Computed values

## PbGeO4 in Cmmm, (010) surface, 13.7 Å film
r²SCAN results
remark: doubtful: it includes the strain energy of another functional's geometry
surface energy: 0.96 J/m²

## boron monoarsenide, Ge_B defect in a sheet, 1 in 16
PBE results
remark: doubtful
ionization potential: 4.92 eV